Computed values

When cyclo[CCHCH2CH(O)CHCH]* + * → cyclo[CCHCHCH(O)CHCH]* + H* over Ru(10-15) is calculated with optB88-vdW//rev-vdW-DF2 (remark: the same calculation in rev-vdW-DF2 missed its lab check), the activation barrier from the adsorbed reactant is 0.53 eV. When N2 on Si-terminated CoSi2(111) with 16.1 preadsorbed Si atoms per nm² (1.12 nm² cell) is calculated with rev-vdW-DF2, the N-N bond length within the adsorbate is 1.10 Å. We ran r2SCAN+rVV10 on beryllium-doped tetragonal ZrO2 (space group P42/nmc) with Be on 3.12% of its cation sites and compensating vacancies on 1.56% of its O sites (clamped to the polar phase's (001) plane at -2% biaxial strain, in its own lowest orientation, one quasi-random Zr31BeO63 cell) and found that its mean Bader charge of Be is 1.76 e, its mean Bader charge of Zr is 2.69 e and its mean Bader charge of O is -1.35 e. When tetrakis(dimethylamido)hafnium adsorbed on a full inhibitor layer of acetic acid (bound by AcOH + OH* → C2H3O2* + H2O; 3.8 per nm²), less one molecule per cell, on disordered RuO2 layer on Ru(0001), with 3.8 OH per nm² (a model of ruthenium's native oxide) (1.57 nm² cell, gas at 10 Pa) is calculated with transition-state theory on optB88-vdW//r2SCAN+rVV10 (remark: not checked against measurements; a better pose may have been missed; its electronic state is in doubt; one patch of a glass that a learned potential made; the reference layer relaxed to a lower form; with estimated vibrations), the log10 of the equilibrium fractional coverage by the intact molecule, ignoring reactions (250 °C) is -3.6. When gaseous MoMeCl2 (name: dichloro(methyl)molybdenum) is calculated with ωB97X-D3(BJ), the Hirshfeld charge on the Mo atom is 0.57 e, the Hirshfeld charge on the methyl ligand is -0.12 e, the Hirshfeld charge on each Cl atom is -0.23 e, the Hirshfeld spin population on the Mo atom is 2.73, the Hirshfeld spin population on the methyl ligand is 0.06 and the Hirshfeld spin population on each Cl atom is 0.11. When the gas-phase dissociative electron attachment e⁻ + WF6(SMe2) → WF5(SMe2) + F⁻ is calculated with PBE0-D3(BJ)//ωB97X-D3(BJ) (remark: not checked against measurements), the thermochemical threshold energy at 0 K is 0.61 eV. We ran RPBE//rev-vdW-DF2 on CH4(ads) → CH3(ads) + H(ads) on RhAl(110) with mixed Al/Rh termination (remark: not checked against measurements) and found that its reaction energy (each species adsorbed separately) is 0.58 eV. We ran r2SCAN on an In atom (bonded to 6 O; 3.91 Å from the defect) at interstitial H (charge -1; as a hydroxyl; nearest metals Ga at 2.4 Å, Ga at 2.7 Å, In at 2.7 Å, Ga at 2.8 Å and Ga at 3.1 Å) in amorphous In-Ga-Zn-O (In:Ga:Zn = 2:1:1) (remark: not checked against measurements; a learned potential made the glass; the structure isn't a minimum in HSE06; it may ionize in a larger cell; metals trap two of the electrons, and in HSE06 such forms are almost never as stable as charge +1; without the cell's charged background, about 0.2 eV higher per unit of positive charge; with the core hole its sign may differ) and found that its initial-state In 1s binding-energy shift (relative to its element's mean in the defect-free film) is -0.01 eV and its initial-state In 1s binding-energy shift (relative to the same atom without the defect) is -0.28 eV. When interstitial H in a-InGaZnO4 at a reduced density of 5.53 g/cm³ (mean over sites) is calculated with r2SCAN + transition-state theory (remark: a learned potential made the glass; not checked against measurements; in r2SCAN it would probably ionise first at some sites), the log10 of the lowest-barrier hop's rate per second (charge -1, H moves among the metals, at 100 °C) is 1.2, the log10 of the lowest-barrier hop's rate per second (charge -1, H moves among the metals, at 250 °C) is 4.6 and the log10 of the lowest-barrier hop's rate per second (charge -1, H moves among the metals, at 400 °C) is 6.5. When a surface Hf atom (bonded to 6 O, and to O of the adsorbate; 1.3 Å below the adsorbate-free surface's top heavy atom) beside intact adsorbed MeOH on clean m-HfO2(-111) (coverage 0.76 per nm²) is calculated with r2SCAN ΔSCF on r2SCAN+rVV10 geometries (remark: its lab check passed, but had no case like this; less sure for a transition metal in a compound), the core-level Hf 4f7/2 binding-energy shift (relative to the substrate's own line) is 0.08 eV, the initial-state part of the Hf 4f7/2 shift (relative to the substrate's own line) is -0.02 eV and the final-state (screening) part of the Hf 4f7/2 shift (relative to the substrate's own line) is 0.10 eV. We ran r2SCAN+rVV10 on pyridine adsorbed on bare θ-TaN(0001), ending in Ta (coverage 1.12 per nm², intact) (remark: the surface is metastable, as it has a lower form) and found that its net Bader charge on the adsorbate is -2.79 e and its work function change on adsorption is -1.52 eV. We ran r2SCAN + Boltzmann transport on Al3Lu(111) (AuCu3 structure type) with 1 C_ads per cell (120 Å² surface cell) (remark: this method missed its lab check on pure metals) and found that its diffuseness 1 - p of electron scattering (share of drift momentum lost, 0 if specular) is 0.581, its added resistivity times thickness per surface of a thick film is 12.75 μΩ cm nm, its diffuse-scattering cross-section per defect is -7.2 Å² and its rise in resistivity times thickness over the clean surface's, scaled to one defect per nm² is -1.57 μΩ cm nm. When Mo(CO)6 adsorbed on a full inhibitor layer of pyrrole (bound by pyrrole → C4H4N* + ½ H2; 4.6 per nm²), less one molecule per cell, on bare Mo(110) surface (1.54 nm² cell) is calculated with r2SCAN+rVV10, the shortest distance from the molecule's O to the surface's Mo is 2.26 Å, the height of the precursor's Mo above the undisturbed layer's top heavy atom is 0.9 Å and the net Bader charge of the adsorbed molecule is -0.24 e. We ran HSE06 on gallium replacing hafnium in monoclinic HfZrO4 in Pc, #7 (polar orthorhombic phase, Hf and Zr in alternate (001) planes, charge -2, spin 1/2, about C1 symmetry, nucleus: Zr with 7 O at 2.01 to 2.29 Å, 3.46 Å from the atom with the most spin) (remark: this charge is never the stable one; the isotropic part is numerically unsure by about 3 MHz; the isotropic part lacks core polarization) and found that its isotropic ⁹¹Zr hyperfine coupling a is -3.73 MHz. When the gas-phase reaction SiHMe3 + H2O → SiMe3(OH) + H2 is calculated with CCSD(T)//PBE0-D3(BJ) (remark: not checked against measurements; the barrier from the reactants' complex may be much higher), the activation enthalpy at 298 K (one step, from separated reactants) is 163.0 kJ/mol. When an isolated neutral Mo–Ta atom pair (lowest electronic state found, relative to the separate atoms) is calculated with scalar-relativistic Hartree-Fock (remark: not checked against measurements; lacks spin-orbit coupling, which matters here), the interaction energy (1.1 Å apart) is 131.9 eV, the interaction energy (1.2 Å apart) is 80.53 eV, the interaction energy (1.3 Å apart) is 49.14 eV, the interaction energy (1.4 Å apart) is 29.87 eV, the interaction energy (1.5 Å apart) is 18.31 eV and the interaction energy (1.6 Å apart) is 11.60 eV. When a surface N atom (bonded to H and 2 Si; 0.3 Å below the adsorbate-free surface's top heavy atom) beside reacted EtOH (split into C2H5O (on Si) and H (on N)) on adsorbate-free β-Si3N4(0001) (coverage 0.67 per nm²) is calculated with r2SCAN on r2SCAN+rVV10 geometries (remark: the surface is metastable, as it has a lower form; other products may be lower), the Bader charge of N (ground state) is -1.96 e and the Bader charge of N (with the core hole, counting its charge) is -1.55 e. When a Zn atom (neighbours O at 1.97, 2.02, 2.12 and 2.17 Å; H at 1.71 Å; nearest metal Ga at 2.74 Å; 1.71 Å from the defect) at interstitial H (charge -1; as H on metal; nearest metals Zn at 1.7 Å, Ga at 1.8 Å, In at 2.6 Å, Ga at 3.2 Å and Zn at 3.2 Å) in amorphous In-Ga-Zn-O (In:Ga:Zn = 3:1:2) is calculated with r2SCAN ΔSCF (remark: not checked against measurements; a learned potential made the glass; usually not the lowest form at this charge; without the cell's charged background, about 0.2 eV higher per unit of positive charge), the core-level Zn 2p binding-energy shift (relative to its element's mean in the defect-free film) is -0.36 eV. When the reaction CNH* → CN* + H* on Ni/Si-terminated NiSi(111) is calculated with harmonic transition-state theory on optB88-vdW//rev-vdW-DF2 (remark: the same calculation in rev-vdW-DF2 missed its lab check on barriers), the log10 of the forward rate constant in s⁻¹ (200 °C) is 2.3, the log10 of the forward rate constant in s⁻¹ (300 °C) is 4.2, the log10 of the forward rate constant in s⁻¹ (400 °C) is 5.5 and the log10 of the backward rate constant in s⁻¹ (300 °C, per site at unit coverages) is -0.1. We ran HSE06 on r2SCAN geometries on the screw-oriented perfect dislocation in cubic GaAs in F-43m, #216 (Burgers vector 1/2⟨110⟩, line along ⟨110⟩, core structure: shuffle set, in the middle of a six-membered ring, dipole array with cores 20 Å apart) (remark: the same calculation in r2SCAN missed its lab check) and found that its core energy above that of the lowest structure in r2SCAN is 0.040 eV/Å. We ran r2SCAN on B_i migration in cubic RuAl in Pm-3m, #221 (at the highest saddle for diffusion in three dimensions, B next to 4 Ru and 1 Al) (remark: rough, from a coarse k-mesh) and found that its relaxation volume is 11.2 Å³. When a vacancy of O next to a vacancy of Sc in cubic Sc2O3 in Ia-3 (in its lowest form at each charge) is calculated with r2SCAN (remark: one charge would lose its carrier to a band; not checked against measurements), the transition level above valence band (-2/-3) is 4.62 eV, the pressure coefficient of the transition level's height above the valence band (-2/-3) is 15 meV/GPa and the pressure coefficient of the transition level's depth below the conduction band (-2/-3) is -7 meV/GPa. We ran rev-vdW-DF2 on MeCpH adsorbed on Ir(111) (MeCpH: 1-methylcyclopentadiene) (remark: this method missed its lab check) and found that its adsorption energy (negative if bound) is -2.51 eV and its formation energy (against CH4(g) and H2(g)) is 3.96 eV. We ran r2SCAN-D4//ωB97X-D3(BJ) on the reactant complex of the gas-phase ligand exchange WH2Cp2 + AlCl3 → WH2CpCl + AlCpCl2 (singlet) (remark: not checked against measurements) and found that its enthalpy at 298 K relative to the separated reactants is -139.4 kJ/mol. We ran ωB97M-V/SMD//B3LYP-D4 on Ge-Ge scission by OH⁻(aq) (Ge model cluster: Ge(GeH3)(OH)2-GeH3) (3 further explicit waters, etchant at 1 mol/L, associative path) (remark: this method missed its lab check) and found that its Gibbs energy of the reactant complex relative to the separated reactants (25 °C) is 15.1 kJ/mol, its Gibbs energy of the first transition state relative to the separated reactants (Ge-O forms and H transfer, 25 °C) is 39.8 kJ/mol, its Gibbs energy of the first intermediate relative to the separated reactants (adduct, 25 °C) is 28.3 kJ/mol, its Gibbs energy of the second transition state relative to the separated reactants (Ge-Ge breaks, 25 °C) is 58.4 kJ/mol, its Gibbs energy of the second intermediate relative to the separated reactants (with the bond broken and a new group on the center, 25 °C) is 45.0 kJ/mol and its Gibbs energy of the third transition state relative to the separated reactants (H transfer, 25 °C) is 74.5 kJ/mol. When a Zn atom (bonded to 4 O; 2.56 Å from the defect) at an O vacancy holding two H (charge +2; as one H on metal and a hydroxyl; the missing O was bonded to 2 In and 1 Zn; nearest metals In at 2.0 Å, In at 2.1 Å, Zn at 2.3 Å, In at 3.2 Å and Zn at 3.3 Å) in amorphous In-Ga-Zn oxide (In:Ga:Zn = 5:1:3) is calculated with HSE06 on r2SCAN geometries (remark: such values missed their lab check; a learned potential made the glass; the sign means little, as η is near 1), the quadrupole coupling C_Q of ⁶⁷Zn is -22.7 MHz. When an O atom (bonded to 3 Zn; 2.72 Å from the defect) at an O vacancy (charge +2; the missing O was bonded to 1 In, 1 Ga and 1 Zn; nearest metals Ga at 2.3 Å, Zn at 2.4 Å, In at 2.5 Å, Ga at 2.7 Å and Zn at 3.2 Å) in amorphous In-Ga-Zn-O (In:Ga:Zn = 1:3:6) is calculated with LAK on r2SCAN geometries (remark: such values missed their lab check; a learned potential made the glass), the quadrupole coupling C_Q of ¹⁷O is 4.25 MHz. We ran r2SCAN+rVV10 on a freestanding ZnO thin film with (11-20) orientation and 10 cation layers derived from the wurtzite structure (P63mc) (with 1 × (O replaced by NH) on each face per 29 Å² cell) (remark: not checked against measurements; sensitive to the arrangement of H; the k-mesh can miss a band edge) and found that its electron affinity (from the bulk band edge, mean of both faces) is 4.22 eV. When cyclo[C(CCH)CHCHCHCH] adsorbed on Al/Co-terminated CoAl(110) is calculated with rev-vdW-DF2, the shortest bond from adsorbate C to surface Co is 2.04 Å, the shortest bond from adsorbate C to surface Al is 2.05 Å and the longest C-C bond length within the adsorbate is 1.49 Å. We ran r2SCAN+rVV10 on lone vanadium atom on a free-standing one-layer 1T-PtSe2 membrane with one missing Se atom in the top face (remark: not checked against measurements) and found that its barrier to pass through the sheet from where it lands (from above) is 2.54 eV and its barrier to pass through the sheet from where it lands (from below) is 0.14 eV. When Cu occupying Mo sites at the (211) twin boundary of C11b MoSi2 (one solute atom per 0.85 nm²) is calculated with PBEsol (remark: not checked against measurements), the Rice-Wang change in the work of separation per solute atom (negative if embrittling) (solute at its most stable site on either fracture surface) is -1.76 eV. When CH2NC adsorbed on Cu(111) is calculated with optB88-vdW//rev-vdW-DF2 (remark: the same calculation in rev-vdW-DF2 missed its lab check), the formation energy (against CH4(g), NH3(g) and H2(g)) is 4.13 eV.